Within vdW-DF2, O3 adsorbed on bare Pt(111) (coverage 0.94 per nm², intact) (remark: at best metastable, as a reacted form is lower in r2SCAN+rVV10) is found to have a shortest bond length between an O atom of the adsorbate and an Pt atom of the surface of 2.06 Å.